Task: estimate the LDA result for SnPbS2 in P21/m (4/4 superlattice).
Answer: electron effective mass 0.24 electron masses

Task: estimate the MS2 result for Na2TaNbO6 in R3.
Answer: electron effective mass 0.73 electron masses

Q: What does PBE+U give for BiFeO3 in R3c (remark: not the ground state)?
A: The magnetic moment is 1.00 μB per atom.
When BiFeO3 (perovskite) is measured, the saturation moment per atom is 0.01 μB (in a saturating field, 5 K, weak ferromagnetism of canted antiferromagnet, epitaxial film, SQUID magnetometry).

Q: What does PBE0 give for In3As2Sb in P3m1?
A: The calculated band gap is 0.67 eV.